NH2-functionalized α-cristobalite SiO2(101) (4.9 groups nm⁻²), reaction N-H* + Hf(MeCp)2Me(OMe) → N-Hf(MeCp)2Me* + MeOH (Hf(MeCp)2Me(OMe) = methoxo(methyl)bis(methylcyclopentadienyl)hafnium), in-plane cell area 1.63 nm², pressure of the gas 10 Pa; transition-state theory on rev-vdW-DF2//r2SCAN+rVV10 (remark: this method missed its lab check on sticking probabilities; the slab has a lower form; the surface is metastable, as it has a lower form); log10 of the net rate per site in s⁻¹, ignoring competing reactions (150 °C): -10.3; log10 of the net rate per site in s⁻¹, ignoring competing reactions (250 °C): -9.1; log10 of the net rate per site in s⁻¹, ignoring competing reactions (350 °C): -8.4; log10 of the net rate per site in s⁻¹, ignoring competing reactions (450 °C): -7.8
bare TiN(100), reaction [C4H4N]* + Mo(CO)6 → [C4H4N]Mo(CO)5* + CO at a full inhibitor layer of pyrrole (bound by pyrrole → C4H4N* + ½ H2; 3.9 per nm²), less one molecule per cell,, 1.78 nm² cell; optB88-vdW//r2SCAN+rVV10 (remark: not checked against measurements); reaction energy (from the separated reactants to the adsorbed products): 0.14 eV